Simulation summary

| Crystal | System | Method | Remark | Result |
|---|---|---|---|---|
| an isolated pair of neutral Os and Tl atoms | lowest electronic state found, relative to the separate atoms | scalar-relativistic PBE0 | not checked against measurements; lacks spin-orbit coupling, which matters here | interaction energy at a separation of 1.2 Å 145.3 eV; interaction energy at a separation of 1.3 Å 95.01 eV; interaction energy at a separation of 1.4 Å 62.31 eV; interaction energy at a separation of 1.5 Å 40.88 eV; interaction energy at a separation of 1.6 Å 26.64 eV; interaction energy at a separation of 1.8 Å 10.52 eV |
| the gas-phase abstraction MoH2(EtCp)2 + NH2 → MoH(EtCp)2 + NH3 | - | ωB97X-D3(BJ) | - | q_Mo (Hirshfeld, product 1) 0.36 e; N-H bond length in the second product (bond formed by the reaction) 1.01 Å; N–H Mayer bond order in the second product (new bond) 1.00; Hirshfeld charge of the nitrogen atom in the second product -0.33 e |
| α-cristobalite SiO2(101) with 4.9 single silanols per nm² | band of the antisymmetric N-C stretch of CH3 bonded to N (mixed with the rock of CH3 bonded to N; 2 modes per cell) at the reacting site after the step O-SiMe3* + Sn(NMe2)4 → O-Sn(NMe2)3* + SiMe3(NMe2) (earlier: SiMe3(NMe2) binds at O-H and loses NMe2 as HNMe2), 1.6 nm² cell | rev-vdW-DF2 | the product may have lower forms | avg. bond length (stretching bonds) 1.463 Å |
| a-In-Zn-O (cation ratio In:Zn = 5:1) | O atom (bonded to 3 In and 1 Zn at 2.10 to 2.12 Å), quenched, defect-free, sample ID 5 | LAK on r²SCAN geometries | such values missed their lab check; a learned potential made the glass | oxygen-17 quadrupolar coupling C_Q -1.79 MHz |